Formula  Space group  System  Functional  Remark  Typical distance from Si to the nearest Si [Å]  Typical distance from Si to the nearest Ti [Å]  Typical distance from Ti to the nearest Ti [Å]
SiTi  Pnma, no. 62  Si lattice sites left vacant at random, 6.2 per 100 lattice sites, or 12% of the Si sites, begun with parallel moments  PBEsol  relaxed without spin  2.37  2.53  3.12